| Formula | System | Theory | Remark | 0 K thermochemical threshold energy [eV] |
|---|---|---|---|---|
| gas-phase ion-pair formation e⁻ + 4-NCC6H4NH2 → C6H6N⁺ (SMILES Nc1cc[c]cc1) + CN⁻ + e⁻ | parent molecule: 4-aminobenzonitrile | CCSD(T)//ωB97X-D3(BJ) | not checked against measurements | 9.70 |